DFT results

At the HSE06@PBE level, Si₂CN₄ (Aea2) (-1.2% biaxial strain in the (001) plane) shows a calculated band-gap energy of 5.79 eV.